Computed values

r2SCAN+rVV10 run on CdIn4P4Se in I-4 finished: theoretical lowest direct bandgap = 0.93 eV
r2SCAN run on orthorhombic Ni5Sc9Ge8 in No. 71, (012)-oriented surface, no spin finished: E_vac − EF = 4.07 eV
HSE06 run on BaGa12O19 in P63/mmc finished: theoretical energy band gap = 4.16 eV
AMSET (on HSE06's bands) run on trigonal InSiTe3 in No. 162 finished: electron mobility (μe) in the PD = 96.1 cm²/Vs, μp in the photodiode = 146.8 cm²/Vs